DFT results

We ran PET-OMat-S (machine-learned potential) on the (11-20) surface of TaP (P-6m2) (11.5 Å film) and found that its γ_surf is 2.35 J/m².

When the (10-10) surface of MoAl5 (P6322) (12.7 Å film) is calculated with LDA (remark: doubtful: it includes the strain energy of another functional's geometry), the γ_surf is 2.17 J/m².